Calculated properties

Formula; System; Functional; Remark; ΔBE(O 1s) relative to the O mean in the defect-free film [eV]
InGaZnO4 (amorphous); "O atom (of a hydroxyl; neighbours In at 2.19 Å (which has 6 O), In at 2.21 Å (5 O), In at 2.30 Å (5 O); H at 0.971 Å; 0.97 Å from the defect) at an O vacancy holding two H (charge +2; as one H on metal and a hydroxyl; the missing O was bonded to 2 Ga and 1 Zn; nearest metals Ga at 2.0 Å, Zn at 2.1 Å, Ga at 2.5 Å, Ga at 3.1 Å and In at 3.4 Å)"; HSE06 ΔSCF on r2SCAN geometries; "a learned potential made the glass; without the cell's charged background, about 0.2 eV higher per unit of positive charge"; 1.64